Computed values

1. single Mg adatom at a close-packed step of Ag(100): transition-state theory on r2SCAN+rVV10 (remark: this method missed its lab check on barriers) rate per path of descending the step by a hop (25 °C) 4700 s⁻¹, rate per path of descending the step by a hop (100 °C) 320000 s⁻¹, rate per path of descending the step by a hop (250 °C) 4e+07 s⁻¹, rate per path of descending the step by a hop (400 °C) 5.7e+08 s⁻¹